Compound, Symmetry, System, Theory, Longitudinal wave velocity of the polycrystalline aggregate [km s⁻¹], Transverse sound velocity vt of the polycrystalline aggregate [km s⁻¹], Elastic-constant Debye temperature TD [K]
orthorhombic plutonium monosilicide, "Pnma, No. 62", -, GGA-PBEsol, 3.323, 1.617, 196.3
cubic Al₂In₆O, "Fm3̄m, No. 225", at the lattice parameters of Sc₆Al₂O, PET-OMat-S (machine-learned potential), 3.786, 0.754, 95.79
cubic ZnCuZr₆, "Pm3̄, No. 200", -, PET-OMat-S (machine-learned potential), 4.693, 2.501, 303.9
SrCa3Ir2Ag2N2, Pmma, -, GGA-PBEsol, 4.502, 2.505, 308.7